Within HSE06 with spin–orbit coupling, the Ga0.8125Al0.1875N/Ga0.375Al0.625N interface grown on Ga0.8125Al0.1875N(0001) (remark: this method failed a lab check: barrier for holes) is found to have a hole barrier from the first layer into the second of 0.263 eV. Within HSE06 with spin–orbit coupling, the Ge0.90625Si0.09375/Hg0.125Zn0.125Mg0.75S interface grown on GaAs(110) is found to have a hole barrier from the first layer into the second of 2.51 eV, a theoretical first layer's gap of 0.745 eV and a theoretical second layer's gap of 3.32 eV. Within HSE06 with spin–orbit coupling, the GaP0.3125As0.6875/Hg0.5Zn0.375Mg0.125S interface grown on GaAs(110) is found to have a hole barrier from the first layer into the second of 1.01 eV, a theoretical first layer's gap of 1.50 eV and a theoretical second layer's gap of 1.70 eV. the β-Ga1.25Al0.75O3/β-In0.5Al1.5O3 interface grown on β-Ga2O3(010) was studied in a dielectric-dependent hybrid with spin–orbit coupling (remark: this method failed a lab check: barrier for holes), where its hole barrier from the first layer into the second equals 0.255 eV. the LaScO3/BaSnO3 interface grown on LaScO3(001) was studied in a dielectric-dependent hybrid with spin–orbit coupling, where its hole barrier from the first layer into the second equals 0.527 eV, its theoretical first layer's gap equals 6.17 eV and its theoretical second layer's gap equals 3.43 eV. the In0.0625Al0.1875Ga0.75N/Ga0.8125In0.1875N interface grown on Ga0.8125In0.1875N(0001) was studied in HSE06 with spin–orbit coupling (remark: this method failed a lab check: barrier for holes), where its hole barrier from the first layer into the second equals -0.230 eV. Within a dielectric-dependent hybrid with spin–orbit coupling, the LaSc0.5Al0.5O3/SrSn0.5Hf0.5O3 interface grown on Ba0.5Pb0.5Zr0.5Ge0.5O3(001) is found to have a hole barrier from the first layer into the second of 0.683 eV, a theoretical first layer's gap of 6.21 eV and a theoretical second layer's gap of 6.90 eV. Within HSE06 with spin–orbit coupling, GaAs/In0.25Al0.4375Ga0.3125As0.0625P0.9375 on GaAs(001) is found to have a hole barrier from the first layer into the second of 0.636 eV and a theoretical first layer's gap of 1.30 eV. LaSc0.75Lu0.25O3/KNbO3 on KNbO3(001) was studied in a dielectric-dependent hybrid with spin–orbit coupling, where its hole barrier from the first layer into the second equals 0.236 eV, its theoretical first layer's gap equals 6.03 eV and its theoretical second layer's gap equals 2.89 eV. the ZnO/Mg0.375Cd0.25Zn0.375O interface grown on ZnO(0001) was studied in HSE06 with spin–orbit coupling (remark: this method failed a lab check: barrier for holes), where its hole barrier from the first layer into the second equals 0.320 eV. the LaGaO3/LaY0.25Al0.75O3 interface grown on NdGaO3(001) was studied in a dielectric-dependent hybrid with spin–orbit coupling, where its hole barrier from the first layer into the second equals -0.142 eV, its theoretical first layer's gap equals 5.95 eV and its theoretical second layer's gap equals 6.23 eV. Within a dielectric-dependent hybrid with spin–orbit coupling, the BiGaO3/KNbO3 interface grown on KTaO3(001) is found to have a hole barrier from the first layer into the second of 0.628 eV, a theoretical first layer's gap of 2.97 eV and a theoretical second layer's gap of 2.90 eV. β-Al0.25Ga1.75O3/β-Al0.75In0.5Ga0.75O3 on β-Ga2O3(−201) was studied in a dielectric-dependent hybrid with spin–orbit coupling (remark: this method failed a lab check: barrier for holes), where its hole barrier from the first layer into the second equals -0.322 eV. Within HSE06 with spin–orbit coupling, the Al0.875In0.125N/GaN interface grown on GaN(0001) (remark: this method failed a lab check: barrier for holes) is found to have a hole barrier from the first layer into the second of -0.465 eV. Within a dielectric-dependent hybrid with spin–orbit coupling, the β-Ga1.75Al0.25O3/β-Ga1.25Al0.75O3 interface grown on β-Al0.5In0.25Ga1.25O3(001) (remark: this method failed a lab check: barrier for holes) is found to have a hole barrier from the first layer into the second of 0.0387 eV. the Pb0.5Ba0.5TiO3/KNb0.75Ta0.25O3 interface grown on Ba0.5Pb0.5Zr0.5Ge0.5O3(001) was studied in a dielectric-dependent hybrid with spin–orbit coupling, where its hole barrier from the first layer into the second equals 0.677 eV, its theoretical first layer's gap equals 2.62 eV and its theoretical second layer's gap equals 2.96 eV.